Computed values

wurtzite GaN in P6₃mc, no. 186, Cr incorporated on the Ga sublattice, charge +1, spin 1, about C3v symmetry, nucleus: Ga with 4 N at 1.94 to 1.99 Å, 3.2 Å from the atom with the most spin, mean of 3 alike
functional: PBEsol on HSE06 geometries
remark: the isotropic part lacks core polarization
Fermi contact term for ⁶⁹Ga: 27.7 MHz
dipolar hyperfine coupling T(⁶⁹Ga) (A∥ = A_iso + 2T): 1.74 MHz

monoclinic Ga₂O₃, C incorporated on the O sublattice, charge +3, spin 1/2, on the O site with 3 Ga at a mean 1.91 Å, about C1 symmetry, nucleus: Ga with 4 O at 1.79 to 1.94 Å, 2.67 Å from the atom with the most spin
functional: HSE06
remark: this charge is never the stable one; the isotropic part lacks core polarization
Fermi contact term for ⁶⁹Ga: 76.3 MHz
dipolar hyperfine coupling T(⁶⁹Ga) (A∥ = A_iso + 2T): 4.73 MHz

InGaZnO₄ in P2/m, no. 10, Li incorporated on the Zn sublattice, Ga and Zn ordered in rows, charge 0, spin 1/2, about C1 symmetry, nucleus: Ga with 5 O at 1.87 to 2.12 Å, 1.91 Å from the atom with the most spin
functional: PBEsol on HSE06 geometries
remark: the isotropic part lacks core polarization
Fermi contact term for ⁶⁹Ga: -68.5 MHz
dipolar hyperfine coupling T(⁶⁹Ga) (A∥ = A_iso + 2T): -0.90 MHz